Compound & System & Functional & Remark & ¹⁷O C_Q [MHz] & η (EFG) \\
\hline
amorphous In-Ga-Zn oxide (In:Ga:Zn = 2:1:3) & O atom (bonded to 1 In and 2 Zn; to 2 In and 2 Zn without the defect; 2.28 Å from the defect) at an O vacancy holding two H (charge +2; as one H on metal and a hydroxyl; the missing O was bonded to 1 Ga and 3 Zn; nearest metals Zn at 1.9 Å, Zn at 2.0 Å, Zn at 2.3 Å, Ga at 3.1 Å and Zn at 3.4 Å) & r²SCAN & such values missed their lab check; a learned potential made the glass & 3.58 & 0.27 \\
amorphous indium gallium zinc oxide with an atomic ratio of In:Ga:Zn = 3:1:1 & O atom (bonded to 4 In at 2.10 to 2.26 Å), no defects, quench #6 & r²SCAN & such values missed their lab check; a learned potential made the glass & 1.97 & 0.30 \\